Simulation summary

According to r2SCAN+rVV10, a surface Hf atom (bonded to 7 O and F; 5.5 Å below the adsorbate-free surface's top heavy atom) beside intact adsorbed InMe3 on fluorinated (1̄11) surface of monoclinic HfO₂ with 18.3 F atoms per nm² (coverage 0.76 per nm²) (remark: the surface is metastable, as it has a lower form; partly dissociated, with a bond stretched by over 18%; at best metastable, as a reacted form is lower; a bond of the surface opens) has a shortest Hf–O bond of 2.05 Å, a maximum Hf–O bond length of 2.22 Å and a d(Hf–F) of 2.51 Å.